Calculated properties

orthorhombic AlSc2P3 (C222, #21) / r2SCAN / directionally averaged hole effective mass (harmonic mean): 1.786 mₑ